rhombohedral Al3 Ga1 N7 Sc3 (R3m), +1% [1-100] uniaxial strain | r2SCAN meta-GGA | hole effective mass m_h* harmonically averaged over directions: 0.647 m_e | energy relative to the unstrained structure: 1.094 meV/atom | stress along the uniaxial loading direction (positive for tension): 3.747 GPa
orthorhombic Ge1 Os4 P3 Sr2 (Amm2), P = 3 GPa | r2SCAN meta-GGA | lattice parameter a: 5.832 angstrom | cell parameter along the b axis: 5.832 angstrom | c-axis length: 10.48 angstrom | volumetric mass density: 10.26 g cm⁻³ | nearest-neighbor distance averaged over all atoms: 2.511 angstrom | min. Os–1NN distance: 2.315 angstrom
monoclinic S1 Se3 Sn1 Zr1 (Cm) | HSE06+D3(BJ) (remark: doubtful) | calculated direct band gap: 0.686 eV
fluorite-type NiSi2 | GFN1-xTB (tight binding) | minimum optical phonon frequency ω_min at the Γ point (imaginary modes negative): 175.4 1/cm